* amorphous InGaZnO4, O atom (bonded to 1 In, 1 Ga and 1 Zn; 2.79 Å from the defect) at interstitial H (charge -1; as a hydroxyl; nearest metals Ga at 2.5 Å, Ga at 2.5 Å, Zn at 2.6 Å, Zn at 3.0 Å and In at 3.3 Å): r²SCAN (remark: not checked against measurements; a learned potential made the glass; it may ionize in a larger cell; metals trap two of the electrons, and in HSE06 such forms are almost never as stable as charge +1; includes a lasting rearrangement of the glass; without the cell's charged background, about 0.2 eV higher per unit of positive charge; with the core hole its sign may differ) initial-state O 1s binding-energy shift (relative to its element's mean in the defect-free film) -0.57 eV, initial-state O 1s binding-energy shift (relative to the same atom without the defect) -0.08 eV
* amorphous 1:2:1 indium-gallium-zinc oxide, O atom (of a hydroxyl; neighbours In at 2.06 Å (which has 6 O), In at 2.17 Å (6 O); H at 0.985 Å; 0.98 Å from the defect) at interstitial H (charge -1; as a hydroxyl; nearest metals In at 2.5 Å, In at 2.6 Å, In at 2.6 Å, Ga at 2.9 Å and In at 3.0 Å): r²SCAN (remark: not checked against measurements; a learned potential made the glass; it may ionize in a larger cell; metals trap two of the electrons, and in HSE06 such forms are almost never as stable as charge +1; includes a lasting rearrangement of the glass; without the cell's charged background, about 0.2 eV higher per unit of positive charge; with the core hole its sign may differ) initial-state O 1s binding-energy shift (relative to its element's mean in the defect-free film) 0.00 eV, initial-state O 1s binding-energy shift (relative to the same atom without the defect) 0.03 eV